Computed values

Task: estimate the HSE result for Sr₈Bi₆PaSbO₂₄ [P1̄, triclinic].
Answer: ρ 7.27 g/cm3

Task: estimate the r²SCAN result for MgHgSb₂ [P2₁/c, monoclinic].
Answer: ρ 6.71 g/cm3, ΔE vs. competing phases 76 meV/atom and cohesive energy per atom 1.96 eV/atom

Q: What does r²SCAN+rVV10 give for Ag₃Sn₂Ge₃P₆ [I4̄3m, cubic]?
A: The ρ is 5.55 g/cm3, the ΔE vs. competing phases is -19 meV/atom and the cohesive energy per atom is 3.64 eV/atom.

Task: estimate the r²SCAN result for Mg₂Mn₃O₈ [C2/m, monoclinic].
Answer: ρ 4.34 g/cm3, ΔE vs. competing phases -3 meV/atom and cohesive energy per atom 5.11 eV/atom

Task: estimate the r²SCAN result for Fe₃CoSi₄ [P2₁, monoclinic].
Answer: ρ 6.56 g/cm3, ΔE vs. competing phases 3 meV/atom, cohesive energy per atom 5.01 eV/atom and N(EF) 0.13 per eV per atom

Task: estimate the r²SCAN result for K₃HTe [Pm3̄m, cubic].
Answer: ρ 2.68 g/cm3, ΔE vs. competing phases -20 meV/atom and cohesive energy per atom 2.30 eV/atom

Task: estimate the GGA-PBEsol result for pyrochlore Lu₂Ti₂O₇.
Answer: ρ 7.49 g/cm3 and ΔE vs. competing phases 28 meV/atom
As measured, Lu2Ti2O7 (Fd-3m) has a density of 7290 kg/m³.

Q: What does r²SCAN+rVV10 give for CsRu(CN)₃ [Fm3̄m, cubic]?
A: The ρ is 3.72 g/cm3, the ΔE vs. competing phases is -46 meV/atom and the cohesive energy per atom is 5.88 eV/atom.

Task: estimate the r²SCAN+U result for Cu₂O [Fd3̄m, cubic].
Answer: ρ 3.18 g/cm3
Measurements on Cu2O (Pn-3m) find a density of 6 g/cm³ (293 to 298 K).

Task: estimate the r²SCAN result for Heusler Co₂NbSn.
Answer: ρ 9.36 g/cm3, cohesive energy per atom 4.92 eV/atom and N(EF) 0.348 per eV per atom
When it is measured, the density is 9.43 g/cm³ (AlCu2Mn type, X-ray density).

Q: What does r²SCAN give for GdFeO3 [Pnma]?
A: The ρ is 7.56 g/cm3, the ΔE vs. competing phases is -4 meV/atom and the cohesive energy per atom is 6.20 eV/atom.
Experiment gives it a density of 7.52 g/cm³ (orthorhombic perovskite).

Q: What does r²SCAN give for V₂MoGe₂ [P4/mbm, tetragonal]?
A: The ρ is 7.90 g/cm3, the ΔE vs. competing phases is 164 meV/atom, the cohesive energy per atom is 4.72 eV/atom and the N(EF) is 0.72 per eV per atom.

Q: What does r²SCAN+rVV10 give for Bi₂MgO₆ [P4₂/mnm, tetragonal]?
A: The ρ is 7.88 g/cm3, the ΔE vs. competing phases is 13 meV/atom and the cohesive energy per atom is 4.12 eV/atom.